Simulation summary

We ran r2SCAN on r2SCAN+rVV10 geometries on a surface N atom (bonded to H and Si, and to Hf of the adsorbate; 0.9 Å below the adsorbate-free surface's top heavy atom) beside the adsorbed product of the step N-H* + HfCl4 → N-HfCl3* + HCl on amorphous Si<sub>3</sub>N<sub>4</sub> bearing 4.3 NH<sub>2</sub> groups and 4.3 NH groups per square nanometer (coverage 0.86 per nm²) (remark: one small patch, and a learned potential made the glass; the surface is metastable, as it has a lower form; the product may have lower forms) and found that its Bader charge on N in the ground state is -1.77 e and its N Bader charge (core-hole state, incl. hole charge) is -1.46 e.